Calculated properties

| compound | space group | system | functional | remark | result | observed |
|---|---|---|---|---|---|---|
| GaVSe4 | P1, no. 1 | - | PET-OMat-S (machine-learned potential) | - | G_VRH 21.37 GPa; Hill-averaged Young's modulus 55.61 GPa; highest zone-center phonon frequency of the computed cell 289.2 cm^-1; energy relative to the ordered Pnc2 structure -0.895 meV/atom; νH 0.301; longitudinal acoustic velocity (polycrystalline average) 3.661 km s⁻¹ | - |
| Ag6CdAl | P4/mmm, no. 123 | - | r2SCAN+SOC | - | enthalpy of formation -0.04 eV/atom | - |
| ZrP2O6H2 | P-3m1, no. 164 | +1.6% biaxial (0001) strain at constant perpendicular cell length | rev-vdW-DF2 | doubtful | reciprocal of the direction-averaged inverse hole effective mass 1.981 m₀ | - |
| Ti2Co3Ni2Al3 | P4mm | at 2 GPa | r2SCAN | - | density of electronic states g(E) within roughly 0.2 eV on either side of the Fermi level 0.567 states/eV per atom; degree of spin polarisation around EF 18.10 %; largest on-site spin moment 1.227 Bohr magnetons | - |
| HfPo | Fm-3m | - | HSE06 | - | density of electronic states g(E) within roughly 0.2 eV on either side of the Fermi level 0.900 states/eV per atom | - |
| MgSn2ZnTe4 | Pmm2 | - | r2SCAN | - | V/N 35.6 A^3/atom | - |
| NiGe2 | C2/m, no. 12 | - | r2SCAN-L | doubtful: it includes the strain energy of another functional's geometry | enthalpy of formation -0.01 eV/atom | - |
| C6Br4S4 | P21/c, no. 14 | - | HSE06+D3(BJ) | - | calculated bandgap energy 2.07 eV | - |
| LiNi5 | R32 | no spin | PBEsol | - | density of electronic states g(E) within roughly 0.4 eV on either side of the Fermi level 1.960 states/eV per atom; relative energy E_rel (FM-initialized state taken as zero) 34.03 meV per Ni atom | - |
| In4GaSb5 | R-3m, no. 166 | at 3 GPa | HSE06 | - | calculated bandgap energy 0.00 eV | Ga0.2In0.8Sb (alloy, F-43m) at ambient pressure: band gap 0.23 eV (polycrystal, 300 K, electrical and optical) |
| LuAu2 | P6/mmm, no. 191 | +3.6% [0001] uniaxial strain, lateral dimensions fixed | PET-OMat-S (machine-learned potential) | - | strain energy Es 8.399 meV/atom; uniaxial normal stress (compression negative) 3.478 GPa | - |
| Y2GaAlN4 | C2/m, no. 12 | - | HSE06 | - | minimum first-shell distance around N 2.146 Å; longest N–X distance (X = first-shell neighbor) 2.355 Å | - |